Q: What does rev-vdW-DF2//r²SCAN+rVV10 give for the reaction [I]* + Hf(NMe2)4 → NMe2* + [I]Hf(NMe2)3 (Hf(NMe2)4 = tetrakis(dimethylamido)hafnium) at a full inhibitor layer of iodoethane (bound by EtI → C2H4* + I* + ½ H2; 2.7 per nm²) on bare W(110) (1.48 nm² cell) (remark: not checked against measurements; an unconfirmed saddle)?
A: The ΔE_TS (vs. separated reactants) is 1.04 eV and the barrier height measured from the adsorbed state is 1.72 eV.